formula, system, theory, remark, result
gas-phase dissociation MgH(NMe2) → Mg(NMe2) + H, -, ωB97M-V//ωB97X-D3(BJ), not checked against measurements, 0 K bond dissociation energy 3.08 eV
reaction Ir(MeCp)(cod)* → Ir(cyclo[CCH2CH2CHCHCH2CH2CH])(MeCp)* + H* on Ir(211), "cod: 1,5-cyclooctadiene", r2SCAN+rVV10//rev-vdW-DF2, the same calculation in rev-vdW-DF2 missed its lab check, "intrinsic activation energy of the surface step, from the adsorbed reactant 0.28 eV; transition-state level on the energy profile, with the gas-phase reactant as zero -4.79 eV"